WMo2VSe8 [P3m1] by r²SCAN+rVV10 => lattice constant a 3.310 Å, lattice constant c 26.08 Å